Compound & Space group & Theory & Result \\
\hline
K2NbO3(OH) & P1 & r2SCAN & maximum thickness-mode coupling k_t² for longitudinal bulk acoustic waves 46.3 %; maximum longitudinal piezoelectric stress coefficient 5.81 C/m2; maximum effective transverse piezoelectric coefficient e$_{31}$,f 5.25 C/m2; largest ratio of the squared effective piezoelectric coefficient e$_{31}$,f to the absolute permittivity 37.1 GPa; hydrostatic piezoelectric coefficient d$_{h}$ 40.2 pC/N; highest piezoelectric coupling k² for thickness-shear vibration 32.3 % \\
BaGaO(BO3) & P3 & r2SCAN & maximum thickness-mode coupling k_t² for longitudinal bulk acoustic waves 43.6 %; d$_{33}$,max 50.8 pC/N; maximum longitudinal piezoelectric stress coefficient 1.55 C/m2; maximum effective transverse piezoelectric coefficient e$_{31}$,f 1.06 C/m2; piezoelectric voltage coefficient g$_{33}$ along the direction of its maximum 334.7 mV m/N; largest ratio of the squared effective piezoelectric coefficient e$_{31}$,f to the absolute permittivity 8.0 GPa \\
KZn(CO3)F & P-6 & r2SCAN & maximum thickness-mode coupling k_t² for longitudinal bulk acoustic waves 1.0 %; d$_{33}$,max 4.2 pC/N; maximum longitudinal piezoelectric stress coefficient 0.24 C/m2; piezoelectric voltage coefficient g$_{33}$ along the direction of its maximum 71.3 mV m/N; hydrostatic piezoelectric coefficient d$_{h}$ 0.0 pC/N; maximum shear-mode piezoelectric charge coefficient 8.4 pC/N \\
HoCuSnCl$_{6}$ & R3 & r2SCAN & maximum thickness-mode coupling k_t² for longitudinal bulk acoustic waves 19.9 %; d$_{33}$,max 45.3 pC/N; maximum longitudinal piezoelectric stress coefficient 0.79 C/m2; maximum effective transverse piezoelectric coefficient e$_{31}$,f 0.28 C/m2; piezoelectric voltage coefficient g$_{33}$ along the direction of its maximum 304.1 mV m/N; largest ratio of the squared effective piezoelectric coefficient e$_{31}$,f to the absolute permittivity 0.6 GPa \\
BaZn(BO3)F & P-6 & r2SCAN & maximum thickness-mode coupling k_t² for longitudinal bulk acoustic waves 0.5 %; d$_{33}$,max 3.2 pC/N; maximum longitudinal piezoelectric stress coefficient 0.25 C/m2; piezoelectric voltage coefficient g$_{33}$ along the direction of its maximum 40.3 mV m/N; hydrostatic piezoelectric coefficient d$_{h}$ 0.0 pC/N; maximum shear-mode piezoelectric charge coefficient 6.4 pC/N \\
RbNa$_{2}$Nb$_{3}$O$_{9}$ & P3c1 & r2SCAN+rVV10 & maximum thickness-mode coupling k_t² for longitudinal bulk acoustic waves 49.1 %; d$_{33}$,max 177.6 pC/N; maximum longitudinal piezoelectric stress coefficient 6.96 C/m2; maximum effective transverse piezoelectric coefficient e$_{31}$,f 11.58 C/m2; piezoelectric voltage coefficient g$_{33}$ along the direction of its maximum 103.5 mV m/N; largest ratio of the squared effective piezoelectric coefficient e$_{31}$,f to the absolute permittivity 98.4 GPa \\
LaThTaO6 & P321 & r2SCAN & maximum thickness-mode coupling k_t² for longitudinal bulk acoustic waves 1.5 %; maximum longitudinal piezoelectric stress coefficient 0.75 C/m2; maximum effective transverse piezoelectric coefficient e$_{31}$,f 1.47 C/m2; largest ratio of the squared effective piezoelectric coefficient e$_{31}$,f to the absolute permittivity 9.9 GPa; hydrostatic piezoelectric coefficient d$_{h}$ 0.0 pC/N \\
KBrO$_{3}$ (potassium bromate) & R3m & r2SCAN & maximum thickness-mode coupling k_t² for longitudinal bulk acoustic waves 39.8 %; d$_{33}$,max 44.7 pC/N; maximum longitudinal piezoelectric stress coefficient 0.87 C/m2; piezoelectric voltage coefficient g$_{33}$ along the direction of its maximum 535.3 mV m/N; hydrostatic piezoelectric coefficient d$_{h}$ 32.3 pC/N; maximum shear-mode piezoelectric charge coefficient 36.9 pC/N \\
BeTiO3 & R3c & r2SCAN & maximum thickness-mode coupling k_t² for longitudinal bulk acoustic waves 19.6 %; d$_{33}$,max 28.9 pC/N; maximum longitudinal piezoelectric stress coefficient 8.41 C/m2; maximum effective transverse piezoelectric coefficient e$_{31}$,f 3.62 C/m2; piezoelectric voltage coefficient g$_{33}$ along the direction of its maximum 22.8 mV m/N; largest ratio of the squared effective piezoelectric coefficient e$_{31}$,f to the absolute permittivity 9.3 GPa \\
Ba$_{3}$O$_{2}$(O$_{2}$) & Imm2 & r2SCAN & maximum thickness-mode coupling k_t² for longitudinal bulk acoustic waves 5.8 %; d$_{33}$,max 10.9 pC/N; maximum longitudinal piezoelectric stress coefficient 1.03 C/m2; maximum effective transverse piezoelectric coefficient e$_{31}$,f 0.53 C/m2; piezoelectric voltage coefficient g$_{33}$ along the direction of its maximum 67.5 mV m/N; largest ratio of the squared effective piezoelectric coefficient e$_{31}$,f to the absolute permittivity 1.7 GPa \\
Na5AsS4F2 & Amm2 & r2SCAN & maximum thickness-mode coupling k_t² for longitudinal bulk acoustic waves 4.6 %; d$_{33}$,max 14.1 pC/N; maximum longitudinal piezoelectric stress coefficient 0.36 C/m2; maximum effective transverse piezoelectric coefficient e$_{31}$,f 0.55 C/m2; piezoelectric voltage coefficient g$_{33}$ along the direction of its maximum 189.3 mV m/N; largest ratio of the squared effective piezoelectric coefficient e$_{31}$,f to the absolute permittivity 4.5 GPa \\
rhombohedral cesium germanium bromide & - & r2SCAN+rVV10 & maximum thickness-mode coupling k_t² for longitudinal bulk acoustic waves 17.3 %; d$_{33}$,max 29.9 pC/N; maximum longitudinal piezoelectric stress coefficient 0.73 C/m2; maximum effective transverse piezoelectric coefficient e$_{31}$,f 0.10 C/m2; piezoelectric voltage coefficient g$_{33}$ along the direction of its maximum 223.6 mV m/N; largest ratio of the squared effective piezoelectric coefficient e$_{31}$,f to the absolute permittivity 0.1 GPa \\
K$_{2}$TeS$_{2}$ & Cmc2$_{1}$ & r2SCAN+rVV10 & maximum thickness-mode coupling k_t² for longitudinal bulk acoustic waves 13.5 %; d$_{33}$,max 20.2 pC/N; maximum longitudinal piezoelectric stress coefficient 0.83 C/m2; piezoelectric voltage coefficient g$_{33}$ along the direction of its maximum 167.3 mV m/N; hydrostatic piezoelectric coefficient d$_{h}$ 21.4 pC/N; maximum shear-mode piezoelectric charge coefficient 34.3 pC/N \\
K$_{3}$V(O$_{2}$)$_{4}$ (potassium tetraperoxovanadate) & I$\bar{4}$2m & r2SCAN & maximum thickness-mode coupling k_t² for longitudinal bulk acoustic waves 1.5 %; d$_{33}$,max 8.6 pC/N; maximum longitudinal piezoelectric stress coefficient 0.27 C/m2; maximum effective transverse piezoelectric coefficient e$_{31}$,f 0.59 C/m2; piezoelectric voltage coefficient g$_{33}$ along the direction of its maximum 104.0 mV m/N; hydrostatic piezoelectric coefficient d$_{h}$ 0.0 pC/N \\
Na$_{2}$AgBiBr$_{6}$ & R3 & r2SCAN+rVV10 & maximum thickness-mode coupling k_t² for longitudinal bulk acoustic waves 0.4 %; d$_{33}$,max 8.3 pC/N; maximum longitudinal piezoelectric stress coefficient 0.12 C/m2; piezoelectric voltage coefficient g$_{33}$ along the direction of its maximum 94.0 mV m/N; hydrostatic piezoelectric coefficient d$_{h}$ 5.1 pC/N; maximum shear-mode piezoelectric charge coefficient 17.3 pC/N \\
K$_{4}$Al$_{3}$Si$_{3}$O$_{12}$Cl & P$\bar{4}$3n & r2SCAN & maximum thickness-mode coupling k_t² for longitudinal bulk acoustic waves 0.0 %; d$_{33}$,max 0.1 pC/N; maximum longitudinal piezoelectric stress coefficient 0.01 C/m2; maximum effective transverse piezoelectric coefficient e$_{31}$,f 0.01 C/m2; piezoelectric voltage coefficient g$_{33}$ along the direction of its maximum 3.2 mV m/N; largest ratio of the squared effective piezoelectric coefficient e$_{31}$,f to the absolute permittivity 0.0 GPa \\
Sr$_{2}$SiS$_{4}$ & P2$_{1}$ & r2SCAN & maximum thickness-mode coupling k_t² for longitudinal bulk acoustic waves 24.6 %; d$_{33}$,max 45.8 pC/N; maximum longitudinal piezoelectric stress coefficient 1.73 C/m2; maximum effective transverse piezoelectric coefficient e$_{31}$,f 0.87 C/m2; piezoelectric voltage coefficient g$_{33}$ along the direction of its maximum 165.8 mV m/N; largest ratio of the squared effective piezoelectric coefficient e$_{31}$,f to the absolute permittivity 4.0 GPa \\
B$_{2}$O$_{3}$ (boron oxide) & Fdd2 & r2SCAN & maximum thickness-mode coupling k_t² for longitudinal bulk acoustic waves 0.5 %; d$_{33}$,max 2.4 pC/N; maximum longitudinal piezoelectric stress coefficient 0.20 C/m2; maximum effective transverse piezoelectric coefficient e$_{31}$,f 0.24 C/m2; piezoelectric voltage coefficient g$_{33}$ along the direction of its maximum 61.0 mV m/N; largest ratio of the squared effective piezoelectric coefficient e$_{31}$,f to the absolute permittivity 1.6 GPa \\
Na$_{3}$NO$_{4}$ (sodium orthonitrate) & Cm & r2SCAN & maximum thickness-mode coupling k_t² for longitudinal bulk acoustic waves 7.5 %; maximum longitudinal piezoelectric stress coefficient 0.74 C/m2 \\
Ba$_{2}$CaCl$_{6}$ & P$\bar{6}$2m & r2SCAN+rVV10 & maximum thickness-mode coupling k_t² for longitudinal bulk acoustic waves 4.6 %; d$_{33}$,max 15.9 pC/N; maximum longitudinal piezoelectric stress coefficient 0.56 C/m2; piezoelectric voltage coefficient g$_{33}$ along the direction of its maximum 143.5 mV m/N; hydrostatic piezoelectric coefficient d$_{h}$ 0.0 pC/N; maximum shear-mode piezoelectric charge coefficient 31.7 pC/N \\
SbAsF6 & Pm & r2SCAN & maximum thickness-mode coupling k_t² for longitudinal bulk acoustic waves 49.2 %; d$_{33}$,max 67.4 pC/N; maximum longitudinal piezoelectric stress coefficient 1.24 C/m2; maximum effective transverse piezoelectric coefficient e$_{31}$,f 0.81 C/m2; piezoelectric voltage coefficient g$_{33}$ along the direction of its maximum 412.5 mV m/N; largest ratio of the squared effective piezoelectric coefficient e$_{31}$,f to the absolute permittivity 9.1 GPa \\
NaSCN (sodium thiocyanate) & Pmn2$_{1}$ & r2SCAN & maximum thickness-mode coupling k_t² for longitudinal bulk acoustic waves 1.8 %; d$_{33}$,max 6.2 pC/N; maximum longitudinal piezoelectric stress coefficient 0.18 C/m2; maximum effective transverse piezoelectric coefficient e$_{31}$,f 0.18 C/m2; piezoelectric voltage coefficient g$_{33}$ along the direction of its maximum 130.4 mV m/N; largest ratio of the squared effective piezoelectric coefficient e$_{31}$,f to the absolute permittivity 0.7 GPa \\
Cs$_{2}$PbF$_{4}$ & Aea2 & r2SCAN & maximum thickness-mode coupling k_t² for longitudinal bulk acoustic waves 3.4 %; d$_{33}$,max 27.9 pC/N; maximum longitudinal piezoelectric stress coefficient 0.36 C/m2; maximum effective transverse piezoelectric coefficient e$_{31}$,f 0.49 C/m2; piezoelectric voltage coefficient g$_{33}$ along the direction of its maximum 238.2 mV m/N; largest ratio of the squared effective piezoelectric coefficient e$_{31}$,f to the absolute permittivity 2.3 GPa \\
BaMgS$_{2}$ & Cmc2$_{1}$ & r2SCAN+rVV10 & maximum thickness-mode coupling k_t² for longitudinal bulk acoustic waves 4.5 %; d$_{33}$,max 17.5 pC/N; maximum longitudinal piezoelectric stress coefficient 0.81 C/m2; maximum effective transverse piezoelectric coefficient e$_{31}$,f 1.10 C/m2; piezoelectric voltage coefficient g$_{33}$ along the direction of its maximum 82.3 mV m/N; largest ratio of the squared effective piezoelectric coefficient e$_{31}$,f to the absolute permittivity 6.2 GPa \\
TlIO$_{3}$ (thallium(I) iodate) & R3m & r2SCAN & maximum thickness-mode coupling k_t² for longitudinal bulk acoustic waves 42.7 %; d$_{33}$,max 58.2 pC/N; maximum longitudinal piezoelectric stress coefficient 1.73 C/m2; piezoelectric voltage coefficient g$_{33}$ along the direction of its maximum 309.1 mV m/N; hydrostatic piezoelectric coefficient d$_{h}$ 46.5 pC/N; maximum shear-mode piezoelectric charge coefficient 86.2 pC/N \\
LiNbO3-type MgTiO3 & R3c & r2SCAN & maximum thickness-mode coupling k_t² for longitudinal bulk acoustic waves 14.6 %; d$_{33}$,max 18.7 pC/N; maximum longitudinal piezoelectric stress coefficient 2.87 C/m2; maximum effective transverse piezoelectric coefficient e$_{31}$,f 2.28 C/m2; piezoelectric voltage coefficient g$_{33}$ along the direction of its maximum 73.5 mV m/N; largest ratio of the squared effective piezoelectric coefficient e$_{31}$,f to the absolute permittivity 22.0 GPa \\
Ca$_{4}$Ga$_{3}$Al$_{3}$O$_{12}$Te & P$\bar{4}$3n & r2SCAN & maximum thickness-mode coupling k_t² for longitudinal bulk acoustic waves 2.9 %; d$_{33}$,max 8.4 pC/N; maximum longitudinal piezoelectric stress coefficient 0.56 C/m2; maximum effective transverse piezoelectric coefficient e$_{31}$,f 0.57 C/m2; piezoelectric voltage coefficient g$_{33}$ along the direction of its maximum 99.5 mV m/N; largest ratio of the squared effective piezoelectric coefficient e$_{31}$,f to the absolute permittivity 4.0 GPa \\
Li$_{3}$BiBr$_{6}$ & P31m & r2SCAN & maximum thickness-mode coupling k_t² for longitudinal bulk acoustic waves 5.8 %; maximum longitudinal piezoelectric stress coefficient 0.31 C/m2 \\
RbGeBr3 & R3m & r2SCAN+rVV10 & maximum thickness-mode coupling k_t² for longitudinal bulk acoustic waves 35.4 %; d$_{33}$,max 94.2 pC/N; maximum longitudinal piezoelectric stress coefficient 1.32 C/m2; piezoelectric voltage coefficient g$_{33}$ along the direction of its maximum 307.6 mV m/N; hydrostatic piezoelectric coefficient d$_{h}$ 71.9 pC/N; maximum shear-mode piezoelectric charge coefficient 78.2 pC/N \\
K$_{4}$P$_{3}$H$_{7}$ & R3 & r2SCAN & maximum thickness-mode coupling k_t² for longitudinal bulk acoustic waves 6.4 %; maximum longitudinal piezoelectric stress coefficient 0.28 C/m2; maximum effective transverse piezoelectric coefficient e$_{31}$,f 0.17 C/m2; largest ratio of the squared effective piezoelectric coefficient e$_{31}$,f to the absolute permittivity 0.5 GPa; hydrostatic piezoelectric coefficient d$_{h}$ 8.6 pC/N \\
KSnBr$_{3}$ (potassium tin tribromide) & R3c & r2SCAN+rVV10 & maximum thickness-mode coupling k_t² for longitudinal bulk acoustic waves 28.4 %; maximum longitudinal piezoelectric stress coefficient 1.18 C/m2 \\
KAsP$_{2}$S$_{6}$ & P2$_{1}$ & r2SCAN+rVV10 & maximum thickness-mode coupling k_t² for longitudinal bulk acoustic waves 6.3 %; d$_{33}$,max 14.5 pC/N; maximum longitudinal piezoelectric stress coefficient 0.61 C/m2; maximum effective transverse piezoelectric coefficient e$_{31}$,f 0.34 C/m2; piezoelectric voltage coefficient g$_{33}$ along the direction of its maximum 116.4 mV m/N; largest ratio of the squared effective piezoelectric coefficient e$_{31}$,f to the absolute permittivity 1.4 GPa \\